DFT results

crystal	space group	method	result
Na2InPuF8	Pmmm	r²SCAN shifted to the HSE06 gap	long-wavelength index of refraction 1.52; high-frequency relative permittivity 2.30; RI at 589 nm 1.53; optical anisotropy Δn in the long-wavelength limit 0.040; birefringence at 589 nm 0.047; photon energy at which the direct absorption coefficient reaches 1 μm⁻¹ 5.11 eV
C6H16N2O6	P21	r²SCAN+rVV10 shifted to the HSE06 gap	long-wavelength index of refraction 1.55; high-frequency relative permittivity 2.41; RI at 589 nm 1.56; optical anisotropy Δn in the long-wavelength limit 0.065; birefringence at 589 nm 0.070; constringence 65
Sc2UO6	P42/mnm	r²SCAN shifted to the HSE06 gap	long-wavelength index of refraction 2.10; high-frequency relative permittivity 4.43; RI at 589 nm 2.16; optical anisotropy Δn in the long-wavelength limit 0.123; birefringence at 589 nm 0.129; constringence 27
NaVMoO6	Cm	r²SCAN shifted to the HSE06 gap	long-wavelength index of refraction 2.10; high-frequency relative permittivity 4.39; RI at 589 nm 2.17; optical anisotropy Δn in the long-wavelength limit 0.212; birefringence at 589 nm 0.234; constringence 21
Cs2Ca2BiSb	P4mm	r²SCAN shifted to the HSE06 gap + SOC	long-wavelength index of refraction 2.56; high-frequency relative permittivity 6.56; RI at 589 nm 3.30; optical anisotropy Δn in the long-wavelength limit 0.001; birefringence at 589 nm 0.100; photon energy at which the direct absorption coefficient reaches 1 μm⁻¹ 1.83 eV
Rb4LaNp3S8	R-3m	r²SCAN+rVV10 shifted to the HSE06 gap	long-wavelength index of refraction 2.31; high-frequency relative permittivity 5.36; RI at 589 nm 2.63; optical anisotropy Δn in the long-wavelength limit 0.329; birefringence at 589 nm 0.590; photon energy at which the direct absorption coefficient reaches 1 μm⁻¹ 1.65 eV
NaScZrO4	Pmc21	r²SCAN shifted to the HSE06 gap	long-wavelength index of refraction 1.94; high-frequency relative permittivity 3.77; RI at 589 nm 1.98; optical anisotropy Δn in the long-wavelength limit 0.081; birefringence at 589 nm 0.085; constringence 39
Ba3ErRu2O9	P63/mmc	r²SCAN shifted to the HSE06 gap	long-wavelength index of refraction 2.44; high-frequency relative permittivity 5.96; RI at 589 nm 2.35; optical anisotropy Δn in the long-wavelength limit 0.350; birefringence at 589 nm 0.818; photon energy at which the direct absorption coefficient reaches 1 μm⁻¹ 1.69 eV
RbH4Cl	Pmmn	r²SCAN shifted to the HSE06 gap	long-wavelength index of refraction 1.49; high-frequency relative permittivity 2.21; RI at 589 nm 1.50; optical anisotropy Δn in the long-wavelength limit 0.039; birefringence at 589 nm 0.041; constringence 48
Ba3SiSe5	Pnma	r²SCAN+rVV10 shifted to the HSE06 gap	long-wavelength index of refraction 2.35; high-frequency relative permittivity 5.52; RI at 589 nm 2.48; optical anisotropy Δn in the long-wavelength limit 0.034; birefringence at 589 nm 0.047; constringence 14
LaGaOS2	Pbcm	r²SCAN shifted to the HSE06 gap	long-wavelength index of refraction 2.43; high-frequency relative permittivity 5.90; RI at 589 nm 2.54; optical anisotropy Δn in the long-wavelength limit 0.135; birefringence at 589 nm 0.151; constringence 16
Ba2LaNbO6	P21/c	r²SCAN shifted to the HSE06 gap	long-wavelength index of refraction 2.06; high-frequency relative permittivity 4.24; RI at 589 nm 2.11; optical anisotropy Δn in the long-wavelength limit 0.018; birefringence at 589 nm 0.020; constringence 31
La4Co3CrO12	P-1	r²SCAN+U shifted to the HSE06 gap	long-wavelength index of refraction 2.35; high-frequency relative permittivity 5.54; RI at 589 nm 2.48; optical anisotropy Δn in the long-wavelength limit 0.034; birefringence at 589 nm 0.041; photon energy at which the direct absorption coefficient reaches 1 μm⁻¹ 2.82 eV
Na3CeSm2S6	C2/m	r²SCAN shifted to the HSE06 gap	long-wavelength index of refraction 2.07; high-frequency relative permittivity 4.27; RI at 589 nm 2.13; optical anisotropy Δn in the long-wavelength limit 0.104; birefringence at 589 nm 0.119; constringence 23
LiAuIn2Se4	I-42m	r²SCAN+rVV10 shifted to the HSE06 gap	long-wavelength index of refraction 2.70; high-frequency relative permittivity 7.29; RI at 589 nm 2.92; optical anisotropy Δn in the long-wavelength limit 0.091; birefringence at 589 nm 0.206; photon energy at which the direct absorption coefficient reaches 1 μm⁻¹ 1.19 eV
BaZnAsH	P3m1	r²SCAN shifted to the HSE06 gap	long-wavelength index of refraction 2.94; high-frequency relative permittivity 8.66; RI at 589 nm 3.70; optical anisotropy Δn in the long-wavelength limit 0.345; birefringence at 589 nm 0.906; photon energy at which the direct absorption coefficient reaches 1 μm⁻¹ 2.07 eV
Li4NpS5	I4/m	r²SCAN shifted to the HSE06 gap	long-wavelength index of refraction 2.85; high-frequency relative permittivity 8.15; RI at 589 nm 3.07; optical anisotropy Δn in the long-wavelength limit 0.105; birefringence at 589 nm 1.498; photon energy at which the direct absorption coefficient reaches 1 μm⁻¹ 1.64 eV
Eu2B5O9Br	Pnn2	r²SCAN shifted to the HSE06 gap	long-wavelength index of refraction 1.70; high-frequency relative permittivity 2.88; RI at 589 nm 1.72; optical anisotropy Δn in the long-wavelength limit 0.021; birefringence at 589 nm 0.030; constringence 33
LiMnIrH6	F-43m	r²SCAN shifted to the HSE06 gap	long-wavelength index of refraction 2.22; high-frequency relative permittivity 4.93; RI at 589 nm 2.29; constringence 25; photon energy at which the direct absorption coefficient reaches 1 μm⁻¹ 4.53 eV; theoretical absorption onset relative to the band gap 0.79 eV
clinopyroxene CaCoGe2O6	-	r²SCAN+U shifted to the HSE06 gap	long-wavelength index of refraction 1.84; high-frequency relative permittivity 3.40; RI at 589 nm 1.88; optical anisotropy Δn in the long-wavelength limit 0.050; birefringence at 589 nm 0.053; constringence 38
Cs2WO4	C2/m	r²SCAN shifted to the HSE06 gap	long-wavelength index of refraction 1.72; high-frequency relative permittivity 2.96; RI at 589 nm 1.74; optical anisotropy Δn in the long-wavelength limit 0.017; birefringence at 589 nm 0.018; constringence 44
CeCrF5	C2/c	r²SCAN+U shifted to the HSE06 gap	long-wavelength index of refraction 1.49; high-frequency relative permittivity 2.22; RI at 589 nm 1.50; optical anisotropy Δn in the long-wavelength limit 0.008; birefringence at 589 nm 0.004; constringence 47
Pm6CrSi2S14	P1	r²SCAN shifted to the HSE06 gap	long-wavelength index of refraction 2.50; high-frequency relative permittivity 6.23; RI at 589 nm 2.66; optical anisotropy Δn in the long-wavelength limit 0.050; birefringence at 589 nm 0.109; photon energy at which the direct absorption coefficient reaches 1 μm⁻¹ 1.63 eV
SrAgBiS3	P21/m	r²SCAN+rVV10 shifted to the HSE06 gap	long-wavelength index of refraction 2.78; high-frequency relative permittivity 7.71; RI at 589 nm 3.07; optical anisotropy Δn in the long-wavelength limit 0.084; birefringence at 589 nm 0.138; photon energy at which the direct absorption coefficient reaches 1 μm⁻¹ 2.56 eV
PtSc7Cl12	R-3	r²SCAN shifted to the HSE06 gap	long-wavelength index of refraction 2.53; high-frequency relative permittivity 6.39; RI at 589 nm 2.48; optical anisotropy Δn in the long-wavelength limit 0.139; birefringence at 589 nm 1.217; photon energy at which the direct absorption coefficient reaches 1 μm⁻¹ 1.28 eV
Ca4Mg4O(PO4)4F3	C2	r²SCAN shifted to the HSE06 gap	long-wavelength index of refraction 1.61; high-frequency relative permittivity 2.60; RI at 589 nm 1.63; optical anisotropy Δn in the long-wavelength limit 0.022; birefringence at 589 nm 0.031; constringence 46
GaTiVO6	P42nm	r²SCAN shifted to the HSE06 gap	long-wavelength index of refraction 2.58; high-frequency relative permittivity 6.67; RI at 589 nm 2.81; optical anisotropy Δn in the long-wavelength limit 0.111; birefringence at 589 nm 0.096; photon energy at which the direct absorption coefficient reaches 1 μm⁻¹ 2.88 eV
Ca3CdON2	P4/mmm	r²SCAN shifted to the HSE06 gap	long-wavelength index of refraction 2.40; high-frequency relative permittivity 5.75; RI at 589 nm 2.70; optical anisotropy Δn in the long-wavelength limit 0.507; birefringence at 589 nm 0.734; photon energy at which the direct absorption coefficient reaches 1 μm⁻¹ 2.23 eV
LiCrO3F	C2/m	r²SCAN shifted to the HSE06 gap	long-wavelength index of refraction 1.87; high-frequency relative permittivity 3.48; RI at 589 nm 1.93; optical anisotropy Δn in the long-wavelength limit 0.301; birefringence at 589 nm 0.342; constringence 19
Cs2RuBr2F4	Fmmm	r²SCAN+rVV10 shifted to the HSE06 gap	long-wavelength index of refraction 1.81; high-frequency relative permittivity 3.26; RI at 589 nm 1.86; optical anisotropy Δn in the long-wavelength limit 0.341; birefringence at 589 nm 0.424; photon energy at which the direct absorption coefficient reaches 1 μm⁻¹ 3.34 eV
BaWO2F4	P2/c	r²SCAN shifted to the HSE06 gap	long-wavelength index of refraction 1.69; high-frequency relative permittivity 2.86; RI at 589 nm 1.71; optical anisotropy Δn in the long-wavelength limit 0.043; birefringence at 589 nm 0.048; constringence 47
Cs3NaBe2H8	P-3m1	r²SCAN shifted to the HSE06 gap	long-wavelength index of refraction 1.70; high-frequency relative permittivity 2.90; RI at 589 nm 1.74; optical anisotropy Δn in the long-wavelength limit 0.022; birefringence at 589 nm 0.025; constringence 30